1. Na2PbThSe4 (space group P2/m): r²SCAN+rVV10 effective electron mass in the b direction 0.66 m0, m_e* (2° from [101]) 0.76 m0, effective mass of electrons in the [10−1] direction 8.4 m0